DFT results

Crystal	Symmetry	Case	Functional	Remark	Result	lab value
trigonal ordered Ga0.25Al0.75As0.75Sb0.25	P3m1	-	DFT-r2SCAN	-	volume 24 Å³ per atom	-
hexagonal calcium nickel arsenide Ca6NiAs2	P-62m	point defect Ni_As⁰, 27-atom host supercell	optB88-vdW	-	density of states within about 0.4 eV of the Fermi level 0.540 states/eV per atom	-
Y6In2O	Fm-3m	neutral O interstitial, 36-atom cell, from the pure elements	DFT-HSE06	doubtful: it includes the strain energy of another functional's geometry	defect formation energy -6.5 eV	-
MgNbPt2	P4/mmm	-	DFT-HSE06	-	density of states within about 0.4 eV of the Fermi level 0.301 states/eV per atom	-
La2PtAuGe4	P-1	-	PET-MAD-S 1.6 (machine-learned potential)	-	bulk modulus 80 GPa	-
ScAgSe2	P-3m1	(10-10) surface, 13.4 Å film	DFT (LDA)	doubtful: it includes the strain energy of another functional's geometry	surface energy 0.7 J/m²	-
monoclinic intermetallic In5Sn6	C2/m	(110) surface plane, t_film = 10.8 Å	DFT-HSE06	doubtful: it includes the strain energy of another functional's geometry	surface energy 0.3 J/m²	-
orthorhombic yttrium(III) selenide	Fddd	(001) surface plane, t_film = 18.1 Å	DFT-r2SCAN	-	ionization potential 5.4 eV	-
Ag3Al5	P3m1	-	DFT-PBEsol	-	bulk modulus 96 GPa	-
Ti8Sn	I4/mmm	neutral Sn-on-Ti antisite (next to 2 Sn and 10 Ti), 27-atom cell, Sn-rich	DFT-HSE06	doubtful: it includes the strain energy of another functional's geometry	defect formation energy -0.6 eV	-
AuGaSe2	I-42m	(101) surface, 5.1 Å film	DFT-r2SCAN	-	surface energy 0.3 J/m²	-
trigonal lanthanum aluminum silicide La3Al4Si6	P-3m1	-	HSEsol	-	density of states within about 0.4 eV of the Fermi level 0.284 states/eV per atom	-
monoclinic intermetallic Ta9Nb2	C2/m	(100) surface plane, t_film = 7.7 Å	DFT-HSE06	-	work function 3.9 eV	-
InNiO3	R3c	(11-20) surface, 10.4 Å film	HISS	-	largest spin moment on one atom 1.116 μB	-
tetragonal intermetallic NbW2Mo5	I4/mmm	point defect W_Nb⁰, 32-atom cell, chemical potentials of the pure elements	DFT-r2SCAN	-	defect formation energy 0.4 eV	-
ordered GaP0.5Sb0.5	-	thin film exposing the (010) face, ~7 Å thick ({11-20} of the parent hexagonal lattice), outermost Ga replaced by In	DFT-PBEsol	-	mean distance to the nearest neighbour 2.594 Å; height between the outermost atoms 5.918 Å; distance from a replaced site to the nearest atom of the rest of the film 2.582 Å	-
W2MoSiC4	P3m1	(11-20) surface, 4.7 Å film	mTASK	-	electron affinity 3.8 eV	-
Nb5In	P4/mmm	(101) surface, 9.6 Å film	PET-OMat-S (machine-learned potential)	-	surface energy 1.9 J/m²	-
tetragonal Fe2CaSiP	I4mm	(100) surface plane, t_film = 7.7 Å	DFT-r2SCAN	doubtful: it includes the strain energy of another functional's geometry	surface energy 1.6 J/m²	-
NaLi2AsO4	Pmn21	(110) surface, 8.4 Å film	DFT-HSE06	-	calculated band gap 5.7 eV	-
trigonal intermetallic Sc3Pt2	P-3m1	(10-10) surface plane, t_film = 7.9 Å	DFT-r2SCAN	-	work function 3.9 eV	-
monoclinic intermetallic Mg2Ga2Al3	C2/m	point defect Si_Ga, sublattice concentration 1/8	DFT-PBEsol	-	density of states within about 0.4 eV of the Fermi level 0.303 states/eV per atom	-
L10 FeNi	-	-	DFT-PBEsol	-	density of states within about 0.4 eV of the Fermi level 0.832 states/eV per atom; spin polarisation near the Fermi level -20.95 %; largest spin moment on one atom 2.567 μB	Fe0.5Ni0.5 (alloy, Fm-3m): ordered moment = 2.6 μB (for Fe, neutron diffraction and magnetometry)
Fe3As	P63/mmc	-	DFT-PBEsol	-	transverse speed of sound in a polycrystal 2.163 km/s; elastic Debye temperature 322.5 K	-